First-principles data

Task: estimate the r2SCANh result for tetragonal BaTi2Nb2O6 (P4/mmm).
Answer: V/N 12.4 Å^3/atom

Task: estimate the r2SCAN+rVV10 result for orthorhombic BaCaZnP2 (Cmc21).
Answer: V/N 24.5 Å^3/atom

Q: What does DFT-r2SCAN give for trigonal PtAs (P-3m1)?
A: The V/N is 19.4 Å^3/atom.

Q: What does DFT-r2SCAN give for epsilon-W2C?
A: The V/N is 12.5 Å^3/atom.

Q: What does r2SCANh give for Ba2Cu2O3 (C2/m)?
A: The V/N is 21.1 Å^3/atom.

Q: What does r2SCAN0 give for K2HfF6 (P-3m1)?
A: The V/N is 15.5 Å^3/atom.

Task: estimate the DFT-r2SCAN result for cubic Sc3InO (Pm-3m).
Answer: V/N 17.4 Å^3/atom

Q: What does DFT-r2SCAN give for cubic BiRhS (P213)?
A: The V/N is 19.7 Å^3/atom.